amorphous In-Ga-Zn oxide (In:Ga:Zn = 2:1:2), O atom (neighbours In at 2.09 Å (which has 5 O), In at 2.15 Å (6 O), In at 2.24 Å (6 O)), defect-free, quenched sample 3, 1 eV broadening, energy scale calibrated to ZnO's measured peak | r²SCAN with half a core hole (remark: such values missed their lab check; a learned potential made the glass) | oxygen K-edge XAS onset (0.25 Mb cross-section threshold): 530.84 eV | normalized first moment of the O K-edge XAS spectrum over 528–548 eV: 538.05 eV | O K-edge XAS peak position (1st of 2 peaks): 533.2 eV | photon energy of O K-edge absorption peak 2 of 2: 536.9 eV
reaction Ni(iPr-amd)2* → Ni(CH3CH(CH2)NC(CH3)NCH(CH3)CH3)(iPr-amd)* + H* on Al/Ni-terminated NiAl(110), iPr-amd: N,N'-diisopropylacetamidinate | harmonic transition-state theory on r²SCAN+rVV10//rev-vdW-DF2 (remark: the same calculation in rev-vdW-DF2 missed its lab check on barriers) | base-10 logarithm of the forward reaction rate constant in s⁻¹ at 200 °C: 6.1 | base-10 logarithm of the forward reaction rate constant in s⁻¹ at 300 °C: 7.2 | base-10 logarithm of the forward reaction rate constant in s⁻¹ at 400 °C: 8.1 | lg(k$_{rev}$/s⁻¹) at 300 °C, site-normalised, unit coverages: -1.4 | log10 of the reaction probability per incident gas molecule at 300 °C: 0.0
N vacancy near the SiO$_{2}$/Si$_{3}$N$_{4}$ interface, 4.6 Å into the amorphous Si3N4 from interface 1, at a site bonded to 3 Si | HSE (remark: one site in one model; the glass itself may hold the carrier; this method missed its lab check; includes rebonding) | Franck–Condon (vertical) transition level from charge -2 to -1, above E$_{v}$ of a-Si$_{3}$N$_{4}$: 2.18 eV | E(q = -1, geometry of q = -2) − E(q = -1, relaxed geometry): 1.68 eV | 1D configuration coordinate offset ΔQ, charge states -1/-2: 13.9 amu^½ Å
SiCl$_{4}$_ads on ruthenium (0001) | detailed balance with unit sticking on r²SCAN+rVV10//rev-vdW-DF2 (remark: the same calculation in rev-vdW-DF2 missed its lab check on binding energies) | log10(k$_{d}$/s⁻¹) for desorption at 200 °C: 7.4 | log10(k$_{d}$/s⁻¹) for desorption at 300 °C: 8.7 | log10(k$_{d}$/s⁻¹) for desorption at 400 °C: 9.7